Calculated properties

scalar-relativistic r2SCAN run on pair of neutral P and Tc atoms in vacuum, lowest electronic state found, relative to the separated-atom limit (remark: not checked against measurements; r2SCAN's free Tc atom has a configuration that isn't the lowest in CCSD(T)) finished: interatomic potential at 1.5 Å = 6.549 eV, interatomic potential at 1.6 Å = 2.260 eV, interatomic potential at 1.8 Å = -1.991 eV, interatomic potential at 2 Å = -3.292 eV
scalar-relativistic r2SCAN run on an isolated pair of neutral Zn and Au atoms, lowest electronic state found, relative to the separate atoms (remark: not checked against measurements) finished: interatomic potential at 0.8 Å = 484.5 eV, interatomic potential at 0.9 Å = 296.5 eV, interatomic potential at 1 Å = 186.1 eV, interatomic potential at 1.1 Å = 118.4 eV, interatomic potential at 1.2 Å = 75.08 eV, interatomic potential at 1.3 Å = 47.21 eV
scalar-relativistic PBE0 run on pair of neutral Rb and Pt atoms in vacuum, lowest electronic state found, relative to the separated-atom limit (remark: not checked against measurements; lacks spin-orbit coupling, which matters here) finished: interatomic potential at 1.8 Å = 3.715 eV, interatomic potential at 2 Å = 0.054 eV, interatomic potential at 2.2 Å = -1.279 eV
scalar-relativistic CCSD(T) run on an isolated pair of neutral Xe and Os atoms, lowest electronic state found, relative to the separate atoms (remark: not checked against measurements; lacks spin-orbit coupling, which matters here) finished: interatomic potential at 1.2 Å = 143.0 eV, interatomic potential at 1.3 Å = 94.41 eV, interatomic potential at 1.4 Å = 62.17 eV, interatomic potential at 1.5 Å = 41.18 eV, interatomic potential at 1.6 Å = 27.42 eV, interatomic potential at 1.8 Å = 12.14 eV
scalar-relativistic LDA run on pair of neutral Si and Cu atoms in vacuum, lowest electronic state found, relative to the separated-atom limit (remark: not checked against measurements) finished: interatomic potential at 1.1 Å = 31.96 eV, interatomic potential at 1.2 Å = 19.53 eV, interatomic potential at 1.3 Å = 11.64 eV, interatomic potential at 1.4 Å = 6.260 eV, interatomic potential at 1.5 Å = 2.628 eV, interatomic potential at 1.6 Å = 0.219 eV
scalar-relativistic PBE0 run on pair of neutral Mg and Ar atoms in vacuum, lowest electronic state found, relative to the separated-atom limit (remark: not checked against measurements) finished: interatomic potential at 1.5 Å = 11.08 eV, interatomic potential at 1.6 Å = 7.725 eV, interatomic potential at 1.8 Å = 3.937 eV, interatomic potential at 2 Å = 2.173 eV, interatomic potential at 2.2 Å = 1.290 eV, interatomic potential at 2.4 Å = 0.801 eV
scalar-relativistic r2SCAN run on an isolated pair of neutral Fe and Co atoms, lowest electronic state found, relative to the separate atoms (remark: not checked against measurements) finished: interatomic potential at 0.6 Å = 574.3 eV, interatomic potential at 0.7 Å = 312.6 eV
scalar-relativistic Hartree-Fock run on an isolated pair of neutral F and Ni atoms, lowest electronic state found, relative to the separate atoms (remark: not checked against measurements) finished: interatomic potential at 0.4 Å = 968.5 eV, interatomic potential at 0.45 Å = 671.7 eV, interatomic potential at 0.5 Å = 476.3 eV, interatomic potential at 0.6 Å = 256.7 eV, interatomic potential at 0.7 Å = 149.4 eV, interatomic potential at 0.8 Å = 90.92 eV
scalar-relativistic LDA run on pair of neutral Hf and Pt atoms in vacuum, lowest electronic state found, relative to the separated-atom limit (remark: not checked against measurements) finished: interatomic potential at 1 Å = 278.2 eV
scalar-relativistic ωB97M-V run on pair of neutral K and Ru atoms in vacuum, lowest electronic state found, relative to the separated-atom limit (remark: not checked against measurements) finished: interatomic potential at 0.6 Å = 856.8 eV, interatomic potential at 0.7 Å = 515.6 eV, interatomic potential at 0.8 Å = 305.5 eV, interatomic potential at 0.9 Å = 183.4 eV, interatomic potential at 1 Å = 113.8 eV, interatomic potential at 1.1 Å = 72.88 eV
scalar-relativistic Hartree-Fock run on isolated neutral Y–Y diatomic system, lowest electronic state found, relative to the separated-atom limit (remark: not checked against measurements) finished: interatomic potential at 0.7 Å = 762.5 eV, interatomic potential at 0.8 Å = 486.1 eV, interatomic potential at 0.9 Å = 318.4 eV, interatomic potential at 1 Å = 211.9 eV, interatomic potential at 1.1 Å = 143.0 eV, interatomic potential at 1.2 Å = 96.15 eV
scalar-relativistic PBE0 run on pair of neutral Sb and Re atoms in vacuum, lowest electronic state found, relative to the separated-atom limit (remark: not checked against measurements) finished: interatomic potential at 0.9 Å = 467.6 eV, interatomic potential at 1 Å = 297.0 eV